DFT results

| Formula | System | Method | Remark | Result |
|---|---|---|---|---|
| tetragonal (P42/nmc) HfO₂ doped with 6.25 at.% C (cation basis) | stress-free, one quasi-random Hf30C2O64 cell | r2SCAN+rVV10 | the tetragonal cell is distorted, and is tetragonal only on average | C effective coordination number 3.0; average bond length of C 1.291 Å; Hf effective coordination number 6.4; average bond length of Hf 2.120 Å; O effective coordination number 3.1; average bond length of O 2.042 Å |
| hexagonal wurtzite AlN with a cation-site Ti fraction of 4.17% and an anion-site C fraction of 4.17% | stress-free, one quasi-random Al46Ti2C2N46 cell | r2SCAN+rVV10 | - | C effective coordination number 4.0; average bond length of C 1.927 Å |